## ordered Sc0.6Ga0.4N, (001) slab, ~8 Å slab cut parallel to the {110} planes of the cubic parent structure
MVS results
conduction band minimum below the vacuum level: 2.79 eV

## NaBe4As3 (P4/mmm)
HSE06 results
calculated widest band gap in the vicinity of the Fermi level: 0.738 eV
calculated HOMO-LUMO energy gap ΔEHL: 0.738 eV

## B1 Co6 Ti2 (No. 225), (111) face, thickness t = 16.7 Å
PBEsol results
WF: 5.25 eV

## Ge2 La3 Pd1 Sn3 (No. 157), neutral antisite Pd on the Ge sublattice (Pd_Ge), calculated in a cell of 27 atoms
r2SCAN results
density of states N(E) averaged over approximately EF ± 0.4 eV: 0.509 states/eV per atom

## HfTaV2Ge2 (P4mm), neutral Ta vacancy, 24-atom cell
r2SCAN results
average outward breathing displacement of the defect's nearest neighbours: -0.073 Å
largest displacement of a host atom: 0.093 Å

## Pt1 Se1 Te1 (No. 156), neutral vacant Se site (Va_Se) (site 4 of 5), 45-atom host supercell, chemical potentials taken from the elemental phases
PET-OMat-S (machine-learned potential) results
remark: doubtful: it includes the strain energy of another functional's geometry
defect formation enthalpy ΔHf: 1.42 eV

## Ga5 In1 P6 (No. 6), neutral antisite Ga on the P sublattice (Ga_P) (site 1 of 6), 24-atom host supercell, chemical potentials taken from the elemental phases
r2SCAN results
defect formation enthalpy ΔHf: 2.47 eV

## HfPdSi2 (Pmc21), (010) surface, 7.0 Å film
LDA results
density of states N(E) averaged over approximately EF ± 0.2 eV: 0.681 states/eV per atom